DFT results

1. H-free amorphous silicon oxycarbide with 9 at.% C (Si42C10O64 model), reaction Si-O + HCl → Si-Cl + H-O of one molecule with one Si-O bond, site selected for a low-energy activated complex, Si–O distance 1.65 Å, first shell of 3 O and 1 C for the attacked Si and 2 Si for the leaving O, Si–O–Si = 92°: r2SCAN on r2SCAN+rVV10 geometries (remark: the same calculation in r2SCAN+rVV10 missed its lab check on reaction energies; the glass is a bond-switching model) product-state energy with the free molecule plus empty glass as the zero of energy (negative = more stable) -0.13 eV
2. surface reaction CH3O_ads → HCHO_ads + H_ads on single-crystal Mo(321): optB88-vdW//rev-vdW-DF2 (remark: not checked against measurements) ΔE_rxn (species adsorbed separately) -0.03 eV
3. surface reaction HCOOH_ads → HCOO_ads + H_ads on single-crystal Ru(0001): optB88-vdW//rev-vdW-DF2 (remark: not checked against measurements) ΔE_rxn (species adsorbed separately) -1.06 eV
4. dissociation of adsorbed SiF3 into adsorbed SiF2 and adsorbed F on the Si-terminated (021) surface of C49-TiSi2 (indexed with a < c < b): optB88-vdW//rev-vdW-DF2 (remark: not checked against measurements) ΔE_rxn (species adsorbed separately) 0.20 eV
5. the reaction Mo(CH3C(CH2)(CH3)N)* → Mo* + CH3C(CH2)(CH3)N* on Mo/Si-terminated tetragonal MoSi2(110): r2SCAN+rVV10//rev-vdW-DF2 (remark: this method puts whole depositions too far uphill) ΔE_rxn (species adsorbed separately) 0.18 eV
6. the reaction CH3NH2* → CH3* + NH2* on Si-terminated NbSi2(10-12): rev-vdW-DF2 (remark: not checked against measurements; the surface itself rearranges) ΔE_rxn (species adsorbed separately) -1.36 eV
7. CH* → C* + H* on Al/Sc-terminated Al3Sc(111): optB88-vdW//rev-vdW-DF2 (remark: not checked against measurements; an adsorbed atom has sunk below the surface) ΔE_rxn (species adsorbed separately) -0.40 eV
8. the reaction Ni(cyclo[C(CHCH3)CHCHCHCH])* → Ni* + cyclo[C(CHCH3)CHCHCHCH]* on Ni-terminated δ-Ni2Si(100) (axes b < a < c): rev-vdW-DF2 (remark: this method puts whole depositions too far uphill) ΔE_rxn (species adsorbed separately) 0.54 eV